With DD-RSH-CAM, we obtain for Mg1 O1 (P6₃/m, hexagonal) a theoretical band gap of 7.28 eV. Experiment gives Mg1 O1 (Fm-3m) a band gap of 7.77 eV.
With HSEsol, we obtain for La4Cu2LiZnSi4 (Imm2) a theoretical band gap of 0.00 eV.
With HSEsol, we obtain for BaCO3 (R3m) (-0.5% biaxial strain in the (0001) plane) a theoretical band gap of 6.30 eV.
With HSE12s+SOC, we obtain for Au1 La1 Sc1 Si2 (I4̄m2, tetragonal) a theoretical band gap of 0.00 eV.